DFT results

1. Rb2TiF4Cl2 [C2/m]: r2SCAN+D3(BJ)-ATM volume 20.7 Å³ per atom
2. orthorhombic magnesium orthogermanate (Mg2GeO4) [Imma, #74], +1% uniaxial strain along [001]: GAM energy relative to the unstrained cell 0.405 meV/atom, uniaxial stress, positive in tension 1.553 GPa